DFT results

## Sr₂PbSnO₆ (P2₁/c)
r2SCAN results
a-axis length: 5.800 Å
lattice parameter b: 5.871 Å
c lattice constant: 10.06 Å

## Nb2Mo3S7Se3 (Cm)
r²SCAN+rVV10 results
N(E) within ~0.4 eV of EF: 0.238 states/eV per atom

## Sc₂BiO (P4/nmm), neutral O vacancy, 32-atom simulation cell
r2SCAN results
N(E) within ~0.4 eV of EF: 0.474 states/eV per atom

## Pd₂AuIn₂ (1 0 0) surface (P4/mbm), 3.7 Å thick
WC results
N(E) within ~0.2 eV of EF: 0.686 states/eV per atom

## CeCu2Si2, (100) film, about 8 Å thick, with La for the outermost Ce
HSE06 results
theoretical energy gap: 0.00 eV

## trigonal selenium (P3₁21)
r²SCAN+rVV10 results
a-axis length: 4.297 Å
c lattice constant: 5.037 Å
experiment: a = 4.364, c = 4.959 Å (metallic, hexagonal A8, 298 K)

## BaMgAsF, (100) surface slab, ~11 Å thick, indexed on the ordered crystal's axes, outermost As replaced by Sb
HSE06 results
theoretical smallest valence-to-conduction band gap at the same k-point: 1.262 eV

## ScTiNi (Pnma), substitutional Ta on the Sc site, site fraction 1/8
PET-MAD-S 1.6 (machine-learned potential) results
ΔE_sub: 0.78 eV

## Al₄As₃Sb (Cm), substitutional S on the As site (site 4 of 4), S doping level: 4.17%
r2SCAN results
a-axis length: 13.43 Å
lattice parameter b: 8.179 Å
c lattice constant: 9.786 Å
doped-site bond distance d_avg, averaged over the 4 nearest neighbours: 2.506 Å
volume change per atom: -0.093 %

## A15 trichromium silicide, substitutional Nb on the Si site, site fraction 1/8
r2SCAN results
N(E) within ~0.4 eV of EF: 0.703 states/eV per atom

## PtSnV₂Se₈ (C2/m), 2D sheet, number of layers: 1
HSE06+D3(BJ) results
remark: doubtful
theoretical energy gap: 0.27 eV

## PbCd₃Se₂S₂ (Cm)
N12 results
volume: 27.8 Å^3/atom

## Cd₂Zn₂STe₃ (Pm), substitutional In on the Zn site (next to 4 Te), site fraction 1/8
r²SCAN+SOC results
remark: doubtful: it includes the strain energy of another functional's geometry
ΔE_sub: 1.07 eV

## La₃In₂, (010) surface slab, thickness t ≈ 7 Å
PBEsol results
N(E) within ~0.2 eV of EF: 1.254 states/eV per atom

## Sc₄Pd₂Al (0001) surface (R3̄m), 7.3 Å thick
PBEsol results
surface energy: 1.03 J/m2

## indium niobate (P2/c), substitutional Ga on the Nb site, site fraction 1/4
PBEsol results
ΔE_sub: 7.75 eV